DFT results

- shandite-type Pd$_{3}$Tl$_{2}$S$_{2}$, r2SCAN structure: r2SCAN+SOC + Boltzmann transport with a constant relaxation time (remark: the same calculation in r2SCAN missed its lab check on Hall coefficients for a constant mean free path; a component's sign depends on the scattering that is assumed) ordinary R$_{H}$ at 295 K (H ∥ a, low-field limit, negative if electron-like) -3.53 ×10⁻¹⁰ m³/C, ordinary part of the weak-field Hall coefficient at 295 K for H//c (R$_{H}$ < 0 if electron-like) 0.773 ×10⁻¹⁰ m³/C, directional mean of the ordinary Hall coefficient for ω$_{cτ}$ ≪ 1 at 295 K (R$_{H}$ < 0 for electrons) -2.10 ×10⁻¹⁰ m³/C
- LaPd$_{5}$ [P6/mmm, #191], r2SCAN structure: HSE06 + Boltzmann transport with a constant relaxation time (remark: the same calculation in r2SCAN missed its lab check on Hall coefficients for a constant mean free path) ordinary R$_{H}$ at 295 K (H ∥ a, low-field limit, negative if electron-like) -1.01 ×10⁻¹⁰ m³/C, ordinary part of the weak-field Hall coefficient at 295 K for H//c (R$_{H}$ < 0 if electron-like) 0.899 ×10⁻¹⁰ m³/C, directional mean of the ordinary Hall coefficient for ω$_{cτ}$ ≪ 1 at 295 K (R$_{H}$ < 0 for electrons) -0.373 ×10⁻¹⁰ m³/C
- NbNiAs$_{2}$ [Pnma, #62], r2SCAN structure, axes b < a < c: r2SCAN + Boltzmann transport with a constant relaxation time (remark: this method missed its lab check on Hall coefficients for a constant mean free path) ordinary R$_{H}$ at 295 K (H ∥ a, low-field limit, negative if electron-like) 8.21 ×10⁻¹⁰ m³/C, weak-field ordinary Hall coefficient at 295 K with the magnetic field along the b axis 2.08 ×10⁻¹⁰ m³/C, ordinary part of the weak-field Hall coefficient at 295 K for H//c (R$_{H}$ < 0 if electron-like) -0.526 ×10⁻¹⁰ m³/C, directional mean of the ordinary Hall coefficient for ω$_{cτ}$ ≪ 1 at 295 K (R$_{H}$ < 0 for electrons) 3.26 ×10⁻¹⁰ m³/C
- CaCu$_{2}$Ge$_{2}$ [I4/mmm, #139], r2SCAN structure: HSE06 + Boltzmann transport with a constant relaxation time (remark: the same calculation in r2SCAN missed its lab check on Hall coefficients for a constant mean free path) ordinary R$_{H}$ at 295 K (H ∥ a, low-field limit, negative if electron-like) 0.317 ×10⁻¹⁰ m³/C, ordinary part of the weak-field Hall coefficient at 295 K for H//c (R$_{H}$ < 0 if electron-like) -0.390 ×10⁻¹⁰ m³/C, directional mean of the ordinary Hall coefficient for ω$_{cτ}$ ≪ 1 at 295 K (R$_{H}$ < 0 for electrons) 0.081 ×10⁻¹⁰ m³/C
- Pd8In2Se [P4/mmm], r2SCAN structure: LAK + Boltzmann transport with a constant mean free path (remark: the same calculation in r2SCAN missed its lab check) ordinary R$_{H}$ at 295 K (H ∥ a, low-field limit, negative if electron-like) 4.08 ×10⁻¹⁰ m³/C, ordinary part of the weak-field Hall coefficient at 295 K for H//c (R$_{H}$ < 0 if electron-like) 0.588 ×10⁻¹⁰ m³/C, directional mean of the ordinary Hall coefficient for ω$_{cτ}$ ≪ 1 at 295 K (R$_{H}$ < 0 for electrons) 2.91 ×10⁻¹⁰ m³/C
- LaOs$_{2}$B$_{2}$ [Fddd, #70], r2SCAN structure, axes a < b < c: HSE06 + Boltzmann transport with a constant mean free path (remark: the same calculation in r2SCAN missed its lab check; the mean Hall coefficient's sign depends on the scattering that is assumed; so anisotropic that a polycrystal's value can lie far from the mean) ordinary R$_{H}$ at 295 K (H ∥ a, low-field limit, negative if electron-like) 0.898 ×10⁻¹⁰ m³/C, weak-field ordinary Hall coefficient at 295 K with the magnetic field along the b axis 1.72 ×10⁻¹⁰ m³/C, ordinary part of the weak-field Hall coefficient at 295 K for H//c (R$_{H}$ < 0 if electron-like) 1.57 ×10⁻¹⁰ m³/C, directional mean of the ordinary Hall coefficient for ω$_{cτ}$ ≪ 1 at 295 K (R$_{H}$ < 0 for electrons) 1.40 ×10⁻¹⁰ m³/C
- LuRh [Pm-3m]: r2SCAN + Boltzmann transport with electron-phonon scattering (remark: this method missed its lab check on Hall coefficients for a constant mean free path; may not be converged) ordinary R$_{H}$ at 295 K (low-field limit, negative if electron-like) 1.05 ×10⁻¹⁰ m³/C, lattice-scattering-limited Hall mobility at 295 K 31 cm²/(V s)
- PbTa$_{3}$S$_{6}$ [P6$_{3}$/mcm, #193], r2SCAN structure: PBEsol + Boltzmann transport with a constant relaxation time (remark: the same calculation in r2SCAN missed its lab check on Hall coefficients for a constant mean free path; so anisotropic that a polycrystal's value can lie far from the mean) ordinary R$_{H}$ at 295 K (H ∥ a, low-field limit, negative if electron-like) 6.84 ×10⁻¹⁰ m³/C, ordinary part of the weak-field Hall coefficient at 295 K for H//c (R$_{H}$ < 0 if electron-like) 14.9 ×10⁻¹⁰ m³/C, directional mean of the ordinary Hall coefficient for ω$_{cτ}$ ≪ 1 at 295 K (R$_{H}$ < 0 for electrons) 9.54 ×10⁻¹⁰ m³/C
- Nb$_{2}$B$_{3}$ [Cmcm, #63], r2SCAN structure, axes c < a < b: LAK + Boltzmann transport with a constant mean free path (remark: the same calculation in r2SCAN missed its lab check) ordinary R$_{H}$ at 295 K (H ∥ a, low-field limit, negative if electron-like) -0.598 ×10⁻¹⁰ m³/C, weak-field ordinary Hall coefficient at 295 K with the magnetic field along the b axis -0.111 ×10⁻¹⁰ m³/C, ordinary part of the weak-field Hall coefficient at 295 K for H//c (R$_{H}$ < 0 if electron-like) -0.752 ×10⁻¹⁰ m³/C, directional mean of the ordinary Hall coefficient for ω$_{cτ}$ ≪ 1 at 295 K (R$_{H}$ < 0 for electrons) -0.487 ×10⁻¹⁰ m³/C
- tetragonal WSi2 [I4/mmm]: RPBE + Boltzmann transport with electron-phonon scattering (remark: the same calculation in r2SCAN missed its lab check on Hall coefficients for a constant mean free path) ordinary R$_{H}$ at 295 K (H ∥ a, low-field limit, negative if electron-like) -3.93 ×10⁻¹⁰ m³/C, ordinary part of the weak-field Hall coefficient at 295 K for H//c (R$_{H}$ < 0 if electron-like) 38.9 ×10⁻¹⁰ m³/C, directional mean of the ordinary Hall coefficient for ω$_{cτ}$ ≪ 1 at 295 K (R$_{H}$ < 0 for electrons) 10.3 ×10⁻¹⁰ m³/C, phonon-limited Hall mobility at 295 K from direction-averaged transport coefficients 84 cm²/(V s)
- Zr$_{5}$Sb$_{3}$P [P6$_{3}$/mcm, #193], r2SCAN structure: r2SCAN + Boltzmann transport with a constant relaxation time (remark: this method missed its lab check on Hall coefficients for a constant mean free path) ordinary R$_{H}$ at 295 K (H ∥ a, low-field limit, negative if electron-like) -5.97 ×10⁻¹⁰ m³/C, ordinary part of the weak-field Hall coefficient at 295 K for H//c (R$_{H}$ < 0 if electron-like) -14.5 ×10⁻¹⁰ m³/C, directional mean of the ordinary Hall coefficient for ω$_{cτ}$ ≪ 1 at 295 K (R$_{H}$ < 0 for electrons) -8.82 ×10⁻¹⁰ m³/C
- YRe$_{4}$Si$_{2}$ [P4$_{2}$/mnm, #136], r2SCAN structure: LAK + Boltzmann transport with a constant relaxation time (remark: the same calculation in r2SCAN missed its lab check on Hall coefficients for a constant mean free path; so anisotropic that a polycrystal's value can lie far from the mean) ordinary R$_{H}$ at 295 K (H ∥ a, low-field limit, negative if electron-like) 1.98 ×10⁻¹⁰ m³/C, ordinary part of the weak-field Hall coefficient at 295 K for H//c (R$_{H}$ < 0 if electron-like) -0.221 ×10⁻¹⁰ m³/C, directional mean of the ordinary Hall coefficient for ω$_{cτ}$ ≪ 1 at 295 K (R$_{H}$ < 0 for electrons) 1.24 ×10⁻¹⁰ m³/C